DFT results

| compound | space group | theory | remark | result | observed |
|---|---|---|---|---|---|
| hexagonal PrH₃O₃ | - | GGA-PBE | - | largest local magnetic moment (spin contribution) 1.890 μ_B | - |
| rutile TiO₂ | - | GGA-PBEsol | doubtful: two programs disagree under PBEsol | total (electronic + ionic) dielectric constant 659.6 | static permittivity = 114 (rutile, pigment) |
| In2ZnSnO4 | P-3m1 | GGA-PBEsol | doubtful | average DOS within approximately ±0.2 eV of the Fermi level 0.290 states/eV per atom | - |
| monoclinic Y₂GeO₅ | C2/c, No. 15 | GGA-PBE | - | minimum first-shell distance around Ge 1.760 Å; d_max from Ge to its first coordination shell 1.792 Å | - |